Q: What does r²SCAN+U give for Nb2O9V4 (P-3c1, #165)?
A: The mass density is 5.40 g/cm^3 and the signed distance to the hull of all other phases (positive above) is 31 meV atom⁻¹.

Task: estimate the r2SCAN meta-GGA result for Ga2GeMgN4 (Pc, #7).
Answer: lattice thermal conductivity along the most conductive direction at 300 K (BTE, r2SCAN) 97.74 W/m-K

Task: estimate the r²SCAN+rVV10 result for emplectite (BiCuS2).
Answer: net magnetic moment μ 0.00 μB/atom

Task: estimate the r2SCAN meta-GGA result for a (111) slab of BaNa2O (P4/nmm, #129).
Answer: surface energy 0.28 J m⁻²